crystal, space group, system, theory, elastic strain energy [meV atom⁻¹], average of the two in-plane principal stresses (tension taken as positive) [GPa]
tetragonal Zn3S2Se, "I-4m2, no. 119", under biaxial strain of -0.5% in the (100) plane, DFT-r2SCAN, 0.512, -0.681
tetragonal AgHg2BSe4, "I-4, no. 82", under biaxial strain of +1.6% in the (001) plane, optPBE-vdW, 1.693, 0.670